[PBEsol at r2SCAN's lattice] 4H-SiC, P-Ti pair (P_C–Ti_Si), 4H, q = +1, point group C3v: interatomic distance d_P–Si from the defect P, averaged over 3 adjacent Si atoms = 2.168 Å